Computed values

rev-vdW-DF2//r²SCAN+rVV10 predicts that the reaction YI2* + F* → Y vacancy + YFI2(g) at a top Y atom (originally bonded to 3 O and 3 F) on fluorinated bixbyite Y2O3(111), F areal density 3.1 × 10¹⁴ cm⁻² (1.94 nm² cell) (remark: not checked against measurements; a state may be metastable) has an energy change on desorption of the etch product of 7.65 eV. HSE06-D3(BJ)//r²SCAN+rVV10 predicts that the reaction P(SiH3)3(g) + Cl* → P(SiH3)2* + SiH3Cl(g) (exchange with a surface group; the two bonds swap partners) at a surface Ge atom on Cl-covered Ge(111) (1.25 nm² cell) (remark: not checked against measurements; a higher saddle may lie on the way; the saddle covers only part of the step) has a ΔE‡ (from the adsorbed state) of 1.76 eV, a transition-state energy relative to the separated reactants of 1.33 eV, a ΔE‡_rev (adsorbed products) of 1.76 eV and an overall energy barrier including desorption (largest rise from any state to a later one) of 1.76 eV. harmonic transition-state theory on r²SCAN+rVV10//rev-vdW-DF2 predicts that breakdown of CH3N(C)CH(O)CHN(C)CH3 already adsorbed on cobalt (0001) into CH3N(C)CHCHO* and CH3NC* (remark: the same calculation in rev-vdW-DF2 missed its lab check on barriers) has a log10(k1/s⁻¹), forward step, T = 200 °C of 13.0, a log10(k1/s⁻¹), forward step, T = 300 °C of 13.1, a log10(k1/s⁻¹), forward step, T = 400 °C of 13.1 and a log10 of the reverse rate constant in s⁻¹ at 300 °C, per site at unit coverages of 5.4. r²SCAN+rVV10 predicts that the reaction O-H* + NiCp2 → O-Ni(C5H5)* + CpH (first ligand exchange) on hydroxylated monoclinic HfO2(-111), with 2.3 terminal OH and 2.3 bridging OH per nm² (1.31 nm² cell) (remark: not checked against measurements) has a binding energy before reaction (negative if bound) of -0.92 eV, a reaction energy from separated reactants to separated products, best site found of -0.10 eV and a reaction energy to the adsorbed product state, referenced to the separated reactants, before desorption of -0.46 eV. LC-ωPBE predicts that a Si₂Ge-back-bonded Ge dangling bond near the interface of SiO2 with strain-free Si0.25Ge0.75(001) (1.4 Å into the Si0.25Ge0.75 from interface 1, total charge 0, reaction: Ge• + NH3 → Ge-NH2 + H) (remark: one path at one site in one model; the bonds that change differ from those named; the released atom ends up bonded, not free; an end point may not be fully relaxed; not checked against measurements) has a transition-state energy relative to the isolated neutral dangling bond and gas-phase NH3 of 2.06 eV. LAK on r²SCAN geometries gives a Ga atom (bonded to 4 O; to 5 O without the defect; 2.39 Å from the defect) at an O vacancy holding two H (charge +2; as one H on metal and a hydroxyl; the missing O was bonded to 3 Ga and 1 Zn; nearest metals Ga at 1.8 Å, Ga at 2.0 Å, Ga at 2.4 Å, Zn at 2.7 Å and Ga at 3.5 Å) in amorphous indium gallium zinc oxide with an atomic ratio of In:Ga:Zn = 1:4:1 (remark: such values missed their lab check; a learned potential made the glass) a C_Q(⁷¹Ga) of 11.3 MHz. r2SCAN gives lithium substituting for gallium (Li_Ga) in zinc-blende GaAs [#216] (charge -2, Td symmetry, local vibrational mode: the only one, 3-fold degenerate) a mode frequency (harmonic) of 450 cm-1, a harmonic mode frequency ω (64-site supercell, Brillouin zone sampled at one point) of 451 cm-1 and a harmonic wavenumber ν̃ of the ⁶Li-labeled defect (⁶Li replacing ⁷Li) of 484 cm-1. r²SCAN molecular dynamics gives the silicon recoil atom in SiC [#186] (4H polytype, on one of the polytype's inequivalent sites, bonded to 4 C, 192-atom cell at 0 K, kicked about 3° off [11-20], 37° from pointing at a bonded neighbour, on a line that passes 0.2 Å from the Si atom 3.1 Å ahead) (remark: not checked against measurements; from the kinematics of one head-on collision with a free atom) a minimum incident H ion energy to transfer the threshold displacement energy (any surviving defect) of 402 eV, a minimum incident He ion energy to transfer the threshold displacement energy (any surviving defect) of 123 eV, a minimum incident B ion energy to transfer the threshold displacement energy (any surviving defect) of 67.0 eV, a minimum incident F ion energy to transfer the threshold displacement energy (any surviving defect) of 55.9 eV, a minimum incident Ar ion energy to transfer the threshold displacement energy (any surviving defect) of 55.5 eV and a minimum incident As ion energy to transfer the threshold displacement energy (any surviving defect) of 67.8 eV.